DFT results

With PBEsol ΔSCF on r2SCAN+rVV10 geometries, we obtain for an O atom (in Cl2HOZr; bonded to H and Zr; donating an H bond to O) of the adsorbed product of the step O-ZrCl3* + H2O → O-ZrCl2(OH)* + HCl (earlier: ZrCl4 binds at O-H and loses Cl as HCl) on (101) surface of α-cristobalite SiO₂ with a single-silanol density of 4.9 nm⁻² (surface coverage 0.61 nm⁻²) (remark: its lab check passed, but had no case like this; the product may have lower forms) an O 1s core-level binding energy (CLBE, from the surface's pre-adsorption vacuum level, aligned to one measured peak) of 536.94 eV and an E_B(O 1s) − E_B(substrate O 1s) of -1.00 eV.